First-principles data

At the dielectric-dependent PBE0 level, a-Si0.6Zn0.4O1.6 on single-layer WSe2 (remark: a learned potential made the glass; this method failed its lab check) shows a theoretical band gap of the dielectric of 7.018 eV. According to dielectric-dependent PBE0, amorphous B1O1.09N0.27 on Ge (remark: a learned potential made the glass; this method failed its lab check) has a theoretical band gap of the dielectric of 8.368 eV. At the dielectric-dependent PBE0 level, a-Ta0.9La0.1O2.4 on Si (remark: a learned potential made the glass; this method failed its lab check) shows a theoretical band gap of the dielectric of 5.573 eV. According to dielectric-dependent PBE0, amorphous Y0.7B0.3O1.09N0.27 on 4H-SiC (remark: a learned potential made the glass) has a theoretical band gap of the dielectric of 5.120 eV. At the dielectric-dependent PBE0 level, a-Y2Zr2O7 on single-layer WSe2 (remark: a learned potential made the glass; this method failed its lab check) shows a theoretical band gap of the dielectric of 5.727 eV. At the dielectric-dependent PBE0 level, a-Al0.8Ta0.2O1.7 on Si (remark: a learned potential made the glass; this method failed its lab check) shows a theoretical band gap of the dielectric of 7.098 eV. According to dielectric-dependent PBE0, a-Hf0.6Al0.4O1.8 on AlGaAs2 (remark: a learned potential made the glass; this method failed its lab check) has a theoretical band gap of the dielectric of 6.581 eV. According to dielectric-dependent PBE0, amorphous Mg0.8Sc0.2O0.94N0.1 on InAs (remark: a learned potential made the glass; this method failed its lab check) has a theoretical band gap of the dielectric of 4.706 eV.